Computed values

compound, space group, case, functional, remark, result
adsorbate-free Ag(111), -, "band of the antisymmetric C-H stretch of CH3 bonded to N (4 modes per cell) at the reacting site after the step SiMe3(NMe2) → SiMe3* + NMe2*, 1.2 nm² surface cell", PBEsol, the product may have lower forms, d_avg of the bonds involved in the stretching mode 1.112 Å
"bare, unpassivated (101̄0) GaN", -, "C atom (bonded to O and Co) of intact adsorbed CoCp(CO)2, adsorption density 1.01 nm⁻²", r²SCAN on r²SCAN+rVV10 geometries, -, Bader charge on C in the ground state 0.86 e
antipolar Pbca-Hf₀.₅Zr₀.₅O₂ with 3.12% of the host cations replaced by barium and 1.56% of the oxygen sites left vacant to compensate, -, "in-plane lattice fixed to the polar phase's (111) plane at +1% biaxial strain, most stable orientation of this phase, one Zr₁₆Hf₁₅BaO₆₃ special quasirandom structure", r²SCAN, not checked against measurements, ΔE vs. polar Pca21 film -7.8 meV per formula unit
bare Mo(110) substrate, -, "ordered monolayer of the thiol C11H25NS (R-SH → RS* + ½ H2, R = 11-aminoundecyl), molecules packed at 4.09 per nm², 2 to a cell", r²SCAN+rVV10 on rev-vdW-DF2 geometries, this kind of calculation missed its lab check; such changes were mostly too negative, Φ_coated − Φ_uncoated -2.52 eV
rutile SnO2, P42/mnm, "N on O's site next to N on O's site, charge -1, spin 1/2, about Cs symmetry, nucleus: Sn with 1 N at 2.01 Å and 5 O at 2.09 to 2.10 Å, 3.57 Å from the atom with the most spin", DD-PBE0 on HSE06 geometries, -, net spin within the atom's Voronoi cell -0.001 electrons
α-quartz SiO2(0001) with 9.7 F per nm², -, "etch step (*O)2SiF2 + Cl(g) → (*O)SiClF2 + *O• (Cl• breaking the Si-O back bond, from the Si side), 1.44 nm² cell", transition-state theory on r²SCAN+rVV10, this method missed its lab check on barriers; semilocal DFT tends to lower or remove radicals' barriers, "log10 k_ads→TS (s⁻¹) at 25 °C, adsorbed state as reactant -10.8; log10 k_ads→TS (s⁻¹) at 250 °C, adsorbed state as reactant -0.8"
initially adsorbate-free Al(110) slab with Br added at an areal density of 17.8 nm⁻², -, "recoil ejection of Br from the surface, single trajectory, topmost Br bonded to 1 surface Al atom and given 5.424 eV of kinetic energy along the outward normal, 0.90 nm² supercell, T = 0 K", r²SCAN molecular dynamics, -, potential energy change at 168.86 fs 3.07 eV; potential energy change at 200.03 fs 3.19 eV; potential energy change at 261.52 fs 2.37 eV; potential energy change at 292.68 fs 2.86 eV
4H-SiC, P63mc, "Pt on Si's site, 4H polytype, charge -1, spin 3/2, on the hexagonal site of Si, about C3v symmetry, nucleus: C with 3 Si at 1.84 Å and 1 Pt at 2.09 Å, 2.09 Å from the atom with the most spin", PBEsol on HSE06 geometries, -, A_iso(¹³C) 9.91 MHz; b(¹³C) (where A∥ = a + 2b) 5.55 MHz; net spin within the atom's Voronoi cell 0.245 electrons
2H-WS₂ (P63/mmc) with a substitutional Fe_W density of 7.7×10²⁰ cm⁻³ (4.17% of the W sublattice), -, "bulk layered structure, periodic neutral dopants, host r2SCAN+rVV10 lattice, Wyckoff site symmetry -6m2, SOC off", TASK on r²SCAN+rVV10 geometries, "not checked against measurements; another form is close in energy, and other methods may prefer it; the valence band edge is ill-defined", "calculated centroid of the second-lowest majority-spin impurity band in the band gap, measured from the valence band maximum 0.74 eV; calculated bottom of the second-lowest majority-spin impurity band in the gap above the valence band edge 0.61 eV; calculated second-lowest majority-spin in-gap impurity band, top above E_VBM 0.79 eV; fractional occupancy of the second-lowest impurity band in the band gap, majority spin 0.0 %; fraction of the second-lowest majority-spin impurity band in the gap localized on Fe 5 %; neighbor-atom character around Fe of the second-lowest in-gap impurity band in the majority-spin channel 13 %"
low-density a-InGaZnO₄ model with ρ = 5.53 g·cm⁻³, -, "O atom (bonded to 1 In, 1 Ga and 2 Zn; 3.44 Å from the defect) at an O vacancy holding one H (charge -1; as H on metal; the missing O was bonded to 1 Ga and 2 Zn; nearest metals Zn at 1.2 Å, Zn at 1.8 Å, Ga at 1.9 Å, Zn at 3.3 Å and Ga at 3.8 Å)", r²SCAN, "such values missed their lab check; a learned potential made the glass; it may ionize in a larger cell; metals trap two of the electrons, and in HSE06 such forms are almost never as stable as charge +1", nuclear quadrupole coupling constant C_Q of ¹⁷O 2.12 MHz; electric field gradient asymmetry parameter 0.67
zinc-blende GaAs, F-43m, "Zn on Ga's site next to interstitial H, charge 0, atom: Zn with 1 H at 1.87 Å and 3 As at 2.38 to 2.39 Å, part of the defect", r²SCAN, -, ground-state Bader charge of Zn 0.54 e
gaseous WF5(OtBu), -, name: (tert-butoxo)pentafluorotungsten, G0W0@ωB97X-D3(BJ)//ωB97X-D3(BJ), not checked against measurements, "binding energy of occupied level 13 counted down from the HOMO, degenerate levels counted once 16.4 eV; binding energy of occupied level 14 counted down from the HOMO, degenerate levels counted once 17.4 eV; binding energy of occupied level 15 counted down from the HOMO, degenerate levels counted once 17.4 eV; binding energy of occupied level 16 counted down from the HOMO, degenerate levels counted once 17.9 eV; binding energy of occupied level 17 counted down from the HOMO, degenerate levels counted once 18.2 eV; binding energy of occupied level 18 counted down from the HOMO, degenerate levels counted once 20.4 eV"